Computed values

| formula | system | functional | remark | net spin moment (charge state +1) [μB] | length of the H atom's shortest bond, to O (charge state +1) [Å] | intrinsic atomic orbital (IAO) charge of the H atom (charge state +1) [e] |
|---|---|---|---|---|---|---|
| an O vacancy with added H near the interface of amorphous Al2O3 on amorphous InGaZnO4 | 1.2 Å into the amorphous Al2O3 from interface 1 | HSE06 hybrid DFT | one site in one model; the passivant doesn't stay bonded at the defect | 0.00 | 1.001 | 0.36 |